Calculated properties

beta-silicon nitride, Si antisite on the N site adjacent to a Si antisite on the N site, charge -1, spin 1/2, on the N site with 3 Si at a mean 1.73 Å and the N site with 3 Si at a mean 1.73 Å, about C1 symmetry, nucleus: Si with 4 Si at 2.17 to 2.25 Å, part of the defect, 3.31 Å from the atom with the most spin
functional: HSE06
remark: this charge is never the stable one; the isotropic part lacks core polarization
isotropic HFCC of ²⁹Si: 3.54 MHz
A_dip(²⁹Si) (A∥ = A_iso + 2A_dip): -0.34 MHz

diamond cubic silicon, Bi substitutional adjacent to N in an interstitial position, charge +1, spin 1/2, about Cs symmetry, nucleus: Si with 1 N at 1.76 Å and 3 Si at 2.33 to 2.41 Å, 3.08 Å from the atom with the most spin
functional: r²SCAN on HSE06 geometries
remark: sensitive to the k-mesh; the isotropic part lacks core polarization
isotropic HFCC of ²⁹Si: -58.2 MHz
A_dip(²⁹Si) (A∥ = A_iso + 2A_dip): -3.36 MHz

Si2N2O [Cmc21], C on N's site next to C on N's site, charge -1, spin 1/2, about C1 symmetry, nucleus: Si with 1 O at 1.64 Å, 1 N at 1.75 Å and 2 C at 1.75 to 1.80 Å, 1.8 Å from the atom with the most spin
functional: PBEsol on HSE06 geometries
remark: the isotropic part lacks core polarization
isotropic HFCC of ²⁹Si: 29.7 MHz
A_dip(²⁹Si) (A∥ = A_iso + 2A_dip): -0.45 MHz

4H-silicon carbide, Cl on the C site adjacent to N on the C site, 4H polytype, charge +1, spin 1/2, on the hexagonal site of C and the hexagonal site of C, about C1 symmetry, nucleus: Si with 3 C at 1.83 Å, 1 Cl at 2.43 Å and 2 Si at 2.64 Å, with the most spin
functional: HSE06
remark: the isotropic part lacks core polarization
isotropic HFCC of ²⁹Si: -93.0 MHz
A_dip(²⁹Si) (A∥ = A_iso + 2A_dip): -44.1 MHz

sapphire (alumina), Ca on the Al site adjacent to Si on the Al site, charge -1, spin 1/2, about C1 symmetry, nucleus: Si with 3 O at 1.67 to 1.75 Å, part of the defect and with the most spin
functional: HSE06
remark: this charge is never the stable one; the isotropic part lacks core polarization
isotropic HFCC of ²⁹Si: -2496 MHz
A_dip(²⁹Si) (A∥ = A_iso + 2A_dip): -47.7 MHz

m-zirconia, Si on the Zr site adjacent to an O self-interstitial, charge -1, spin 1/2, about C1 symmetry, nucleus: Si with 4 O at 1.63 to 1.65 Å, part of the defect, 1.63 Å from the atom with the most spin
functional: DD-PBE0 on HSE06 geometries
remark: this charge is never the stable one; the isotropic part lacks core polarization
isotropic HFCC of ²⁹Si: 7.51 MHz
A_dip(²⁹Si) (A∥ = A_iso + 2A_dip): -2.25 MHz

alpha-quartz SiO2 [P3221], Ga on Si's site next to Mg on Si's site, charge 0, spin 1/2, about C1 symmetry, nucleus: Si with 4 O at 1.56 to 1.64 Å, 3.96 Å from the atom with the most spin
functional: PBEsol on HSE06 geometries
remark: the isotropic part lacks core polarization
isotropic HFCC of ²⁹Si: 0.20 MHz
A_dip(²⁹Si) (A∥ = A_iso + 2A_dip): -0.25 MHz

HfSiO4 [I41/amd], Ni on Hf's site, charge 0, spin 1, about C1 symmetry, nucleus: Si with 4 O at 1.61 to 1.64 Å, 3.58 Å from the atom with the most spin
functional: r²SCAN on HSE06 geometries
remark: the isotropic part lacks core polarization
isotropic HFCC of ²⁹Si: -6.09 MHz
A_dip(²⁹Si) (A∥ = A_iso + 2A_dip): -0.81 MHz

boron nitride (BN) [F-43m], Si on the B site adjacent to a N-site vacancy, charge +1, spin 1/2, about Cs symmetry, nucleus: Si with 3 N at 1.76 to 1.81 Å, part of the defect, 2.27 Å from the atom with the most spin
functional: r²SCAN on HSE06 geometries
remark: the isotropic part lacks core polarization
isotropic HFCC of ²⁹Si: 60.8 MHz
A_dip(²⁹Si) (A∥ = A_iso + 2A_dip): -21.8 MHz